Simulation summary

Formula, Space group, System, measured, Functional, Remark, Result
Ti2RhSi2, C2/m, "(001) facet, 7.9 Å thick film", -, vdW-DF2, -, workfunction 4.3 eV
SrCuGaN, P4/nmm, "neutral strontium vacancy, vs. pure elements, 32 atoms/cell", -, PET-OMat-S (machine-learned potential), -, formation energy E_f 4.0 eV
TiPt2Al, P4/mmm, "neutral aluminum vacancy, vs. pure elements, 32 atoms/cell", -, r2SCAN+SOC, doubtful: it includes the strain energy of another functional's geometry, formation energy E_f 1.1 eV
Ag4CuIn, P3m1, "(11-20) facet, 8.8 Å thick film", -, HSE12, -, workfunction 4.0 eV
ZrNbTe4, P-3m1, "vanadium incorporated on the niobium sublattice, 1 in every 4 substituted", -, rVV10, -, unit-cell parameter a 3.878 Å; length of lattice vector c 13.52 Å; average of the 6 shortest interatomic distances from the doping site 2.808 Å; change in average atomic volume -0.077 %
YLuBiSbO8, C2, -, -, hybrid DFT (HSE06), -, Hill shear modulus 67.15 GPa; Young's modulus E in the Hill approximation 175.4 GPa; formation energy referenced to the C2 phases of YLuBi2O8 and YLuSb2O8 6.541 meV atom⁻¹; Hill-averaged Poisson ratio 0.306; longitudinal acoustic velocity (polycrystalline average) 5.489 km s⁻¹; transverse sound velocity vt of the polycrystalline aggregate 2.901 km s⁻¹
Hf2PdCu2, P4/mbm, "Ag substituting for Pd, 1 in 6", -, OFR2, -, density of states within about 0.4 eV of the Fermi energy 0.763 states/eV per atom
diamond cubic elemental silicon, Fd-3m, "substitutional fluorine, 1 in every 32 substituted", "undoped Si (diamond structure, Fd-3m): band gap = 1.12 eV", evGW0@r2SCAN, -, calculated maximum bandgap in the neighbourhood of the Fermi energy 0.387 eV; calculated HOMO-LUMO gap 0.387 eV
L12 Pt3Ag, Pm-3m, "Y substituting for Ag, 1 in 8", -, hybrid DFT (HSE06), -, density of states within about 0.4 eV of the Fermi energy 0.665 states/eV per atom
Ba2Pt2In, C2/c, "(010) facet, 12.4 Å thick film", -, r2SCAN+SOC, -, workfunction 2.6 eV
AcFBrI, R3m, "nanosheet, 1-layer", -, r2SCAN+D3(BJ)+SOC, -, "calculated direct gap Eg,dir 3.845 eV"
ordered Ta0.25Nb0.75CoP, Pm, -, -, DFT (r2SCAN), -, density of states within about 0.4 eV of the Fermi energy 0.672 states/eV per atom; formation energy referenced to the Pnma phases of TaCoP and NbCoP -1.313 meV atom⁻¹
Hf2Nb4C3, C2/m, -, -, DFT-PBEsol, -, average nearest-neighbor distance around Nb (CN = 3) 2.183 Å; average nearest-neighbor distance around Hf (CN = 3) 2.249 Å
cubic ReO3, Pm-3m, "P substituting for O, 1 in 24", -, DFT (r2SCAN), -, density of states within about 0.4 eV of the Fermi energy 0.271 states/eV per atom
SrPdGa2, R-3m, "(11-20) facet, 8.6 Å thick film", -, DFT (LDA), doubtful: it includes the strain energy of another functional's geometry, specific surface energy 1.1 J/m^2
CaIr2Sn2, P4/nmm, "(110) facet, 6.5 Å thick film", -, HISS+SOC, -, workfunction 3.9 eV
Ti2PdN, P6_3/mmc, "(11-20) facet, 5.9 Å thick film", -, hybrid DFT (HSE06), -, workfunction 3.4 eV
Pd2AuSn4, R-3m, -, -, DFT (r2SCAN), -, unit-cell parameter a 4.369 Å; length of lattice vector c 27.89 Å; theoretical density 9.559 g/cc; ⟨dNN⟩ 2.754 Å; shortest interatomic distance d_min 2.701 Å
Ti3W3Al2C4, P3m1, "neutral tungsten vacancy (site 2 of 3), vs. pure elements, 48 atoms/cell", -, r2SCAN+SOC, doubtful: it includes the strain energy of another functional's geometry, formation energy E_f 0.2 eV
RuPtP, -, "(110)-oriented slab, slab thickness of about 8 Å", -, HISS+SOC, -, workfunction 4.9 eV
LaScCu4, P6/mmm, "neutral scandium antisite on the lanthanum site, 24 atoms/cell", -, hybrid DFT (HSE06), -, density of states within about 0.4 eV of the Fermi energy 0.587 states/eV per atom
IrSn4, P4/nbm, -, -, DFT-PBEsol, -, unit-cell parameter a 6.334 Å; length of lattice vector c 5.667 Å; theoretical density 9.744 g/cc; ⟨dNN⟩ 2.753 Å; shortest interatomic distance d_min 2.753 Å
Ca4Au5Si3, Cm, "neutral gold vacancy (site 3 of 5), 36 atoms/cell", -, r2SCAN+SOC, "doubtful: the average over energy may be far from the value at the Fermi level itself, and can even change the other way", density of states within about 0.4 eV of the Fermi energy 0.314 states/eV per atom
calcium wolframate (CaWO4), C2/c, "tantalum incorporated on the calcium sublattice, 1 in every 4 substituted", -, DFT-PBEsol, doubtful: it relaxed to a cell whose proportions differ from the given one's by over 8%, ΔE_sub 4.8 eV